First-principles data

| Formula | Functional | Remark | Enthalpy of reaction at 298 K [eV] |
|---|---|---|---|
| reaction 2 WOCl4(g) + 3/2 Si2H6(g) → W(s) + WO2Cl2(g) + 3 SiCl2(g) + 9/2 H2(g) | ωB97M(2) with measured sublimation enthalpies | the same calculation in ωB97M-V missed its lab check | 0.79 |